At the OFR2 level, a neutral vacant Ce site (Va(Ce)) in NaCl-type CeN (32-atom cell) shows a N(E) within ~0.4 eV of EF of 1.096 states/eV per atom, a spin polarization near the Fermi level of 37.55 % and a highest spin magnetic moment among all atomic sites of 0.472 μ_B.

At the PET-OMAD-S (machine-learned potential) level, Rh₃Zn₂Sb (P3̄m1, #164) shows a cell volume per atom of 14.3 Å³ per atom.

According to hybrid DFT (HSE06), the (112̄0) face of NiCuSn₆ (R3̄, #148) (9.3 Å film) (remark: doubtful: it includes the strain energy of another functional's geometry) has a γ_surf of 0.54 J m⁻².

According to DFT-LDA, Ba₄GeTeBr₂ (P2/m, #10) (remark: doubtful: it includes the strain energy of another functional's geometry) has a ΔHf of -1.58 eV per atom.

At the PET-OMAD-S (machine-learned potential) level, a Cu-on-Au substitution (Cu(Au)) in Pd₂AuSe₃ (P3̄m1, #164) (1 in 6) shows a substitution energy E_sub of 0.20 eV.

At the DFT (PBEsol) level, a neutral Ti-on-Na antisite (Ti(Na)) in Na₂Ti₆O₁₃ (C2/m, #12) (42-atom cell) shows a total spin magnetic moment of the cell of 2.994 μ_B and a highest spin magnetic moment among all atomic sites of 0.927 μ_B.

According to hybrid DFT (HSE06), a neutral vacant In site (Va(In)) (site 2 of 2) in Sc₃In₂Al₃N₈ (P3m1, #156) (48-atom cell) (remark: doubtful) has a calculated largest eigenvalue gap in the neighborhood of the Fermi level of 1.013 eV.

At the HSE06+D3 level, a 2D sheet of ZrS₂ (R3̄m, #166) (2 layers) shows a mean nearest-neighbor separation of 2.558 Å, a thickness between the outermost atoms of 9.064 Å and a mean layer spacing of 6.188 Å.

According to DFT (PBEsol), MgScPd₄Ga₂ (R3̄m, #166) has a cell volume per atom of 15.2 Å³ per atom.

At the DFT-LDA level, Ba₃TiSn₂O₉ (P3̄m1, #164) shows a calculated largest eigenvalue gap in the neighborhood of the Fermi level of 2.558 eV and a calculated E_gap (HOMO-LUMO) of 2.558 eV.

According to hybrid DFT (HSE06), LaMn₂SiN (Cmcm, #63) (remark: not the ground state) has a N(E) within ~0.2 eV of EF of 0.289 states/eV per atom, a spin polarization near the Fermi level of 10.20 % and a highest spin magnetic moment among all atomic sites of 3.023 μ_B.

According to hybrid DFT (HSE06), the (100) surface of Ti2Ga3 (P4/m) (9.3 Å film) has a N(E) within ~0.2 eV of EF of 0.434 states/eV per atom.

According to SCAN+rVV10, a Tl-on-Al substitution (Tl(Al)) in Ca₂Ni₃AlSi₄ (P4̄m2, #115) (1 in 4) has a N(E) within ~0.4 eV of EF of 0.384 states/eV per atom.

At the DFT (PBEsol) level, a Pb-on-Sn substitution (Pb(Sn)) in Nb₆MoSn (Pm3̄, #200) (1 in 4) shows a substitution energy E_sub of 1.14 eV.

At the SOGGA level, a Ni-on-Al substitution (Ni(Al)) (next to 8 Al and 4 Ti) in TiAl₂ (I4₁/amd, #141) (1 in 16) shows a N(E) within ~0.4 eV of EF of 0.495 states/eV per atom.

At the r²SCAN+rVV10 level, MoInO₄ (Cmmm, #65) shows a magnetic moment per atom of 0.17 μB per atom.